According to MS2, the (11-20) facet of intermetallic Cu2SnBi [P-6m2] (6.4 Å thick) has a work function of 4.4 eV.
According to PET-OMAD-S (machine-learned potential), a neutral S interstitial in P1 Pb1 S1 Y1 [P4/mmm] (supercell size: 32 atoms, reference: pure elements) has a defect formation enthalpy ΔH_f of 1.0 eV.
At the GFN1-xTB (tight binding) level, ordered Si0.5Ge0.5 [R-3m] shows a calculated energy separation between the highest filled and lowest empty states of 0.117 eV.
According to WC, the lanthanum bismuth aluminum oxide LaBiAl2O6 [P42/mcm] has a calculated VBM–CBM gap of 2.9 eV.